r2SCAN+rVV10 run on Pm-3m YMg(100) on P42/nmc ZrO2(100) (remark: this method failed a lab check: work of separation) finished: work per unit area to separate the interface into two free surfaces = 1.81 J m⁻²
r2SCAN+rVV10 run on Na(100) (Im-3m)/WB(001) (I4_1/amd) finished: work per unit area to separate the interface into two free surfaces = 1.16 J m⁻², smallest cross-interface atomic separation = 2.53 Å, contact potential difference Φ(film) − Φ(substrate) = -1.97 eV
r2SCAN+rVV10 run on GdVO4(110) (I4_1/amd)/FeAs2(001) (Pnnm) finished: work per unit area to separate the interface into two free surfaces = 0.773 J m⁻², smallest cross-interface atomic separation = 1.93 Å, interface dipole = 0.116 eV
r2SCAN+rVV10 run on Pm-3n Nb3Ge(100) on I4/mmm ZrAl3(001) finished: work per unit area to separate the interface into two free surfaces = 3.43 J m⁻², smallest cross-interface atomic separation = 2.43 Å, contact potential difference Φ(film) − Φ(substrate) = -0.580 eV